First-principles data

crystal  symmetry  case  method  remark  result
AlB2-type BaGa2  No. 191  -  PBE  -  E_form -0.48 eV atom⁻¹
tetragonal SrAs4  No. 92  -  HSE06  -  calculated E_gap 1.61 eV
(010)-oriented orthorhombic PtGe2 surface  No. 58  -  PBE  -  work function Φ 4.55 eV
LaGeCl  R-3m  -  r2SCAN+rVV10  -  net magnetic moment μ 0.00 μB per atom
trigonal CuNbF6  No. 149  -  r2SCAN  -  area-averaged γ of the equilibrium crystal shape (ECS) 0.20 J/m2; surface area fraction of the dominant form on the equilibrium crystal shape 34 %; flatness of the crystal's equilibrium form 1; Wulff shape elongation 1.09; ECS sphericity 0.95; 5 nm particle formation energy -2.796 eV atom⁻¹
Hf2RhAl3  R-3m  (02-21) surface  r2SCAN+rVV10  -  E_surf 2.15 J/m2
monoclinic Na4Ru(NO2)6·H2O  No. 15  -  r2SCAN  -  theoretical density 2.65 g/cm3; energy relative to competing phases 100 meV atom⁻¹; crystal binding energy relative to isolated atoms 3.98 eV atom⁻¹
SnSe grown at 500 °C (anion share 1) with Na at a doping level of 10^19.36 cm⁻³  -  -  VASP (PBEsol with hybrid band edges)  -  log10 of the hole concentration in cm⁻³ 19.41; log10 of the number of compensating elementary charges per cm³ 14.41; supersaturation Δμ -0.233 eV
tetragonal UFe8Al4  No. 139  -  r2SCAN  -  maximum magnetic moment on an individual atom 2.74 Bohr magnetons; magnetic polarization J 1.02 T; absolute value of the spin polarization at EF 21 %
wolframite-type MgMoO4  P2/c  (010) surface  band alignment in G0W0 (on r2SCAN's bands)  -  E_vac − E_VBM at the G0W0 level 7.94 eV; G0W0 electron affinity of the most stable surface 3.64 eV
MgZnSe2  Pna21  Na on Mg's site  the study of a defect (r2SCAN+rVV10, against HSE06's band edges, with one trapped carrier's self-interaction removed)  -  defect formation energy at mid-gap under the most favorable growth conditions 0.29 eV
(100)-oriented tetragonal HfPSe surface  No. 129  -  r2SCAN  -  work function Φ 4.58 eV
GaP with 4×10¹⁴ cm⁻³ Mg at +0.43% strain  -  -  effective-mass theory with HSE06 parameters and dopant level  the next with an even envelope  energy gap to the next level 24.8 meV
hexagonal NaZnAsO4  No. 173  -  HSE06+D3  -  E_form -1.63 eV atom⁻¹
L-SbOF  -  -  HSE06  -  calculated smallest direct gap 4.59 eV
H|Ge3|H at +1% strain with 6×10¹² holes per cm²  -  -  Ours   (LDA, rigid bands)  -  applied gate voltage -0.585 V; capacitance-equivalent thickness (CET) 1.79 nm